First-principles data

Calculations on initially clean Cu(111) after adsorption of 18.2 S atoms per nm² (surface unit cell of 0.66 nm²) with r²SCAN+rVV10 (remark: a rebuilt layer, which a real surface needn't reach) yield a total number of ruptured back bonds in the cell of 61.
Calculations on the (0001) surface of β-Si3N4 bearing 6.0 OH and 6.0 NH per nm², after 4.0 OH per nm² were replaced by F (surface unit cell of 1.50 nm²) with r²SCAN+rVV10 (remark: the starting surface has a lower form) yield a total number of ruptured back bonds in the cell of 0.0.